DFT results

r²SCAN gives a (101̄0)-oriented trigonal Mn₂Rh₃Sb surface [P3̄m1] (3.8 Å film) an electron work function of 4.34 eV.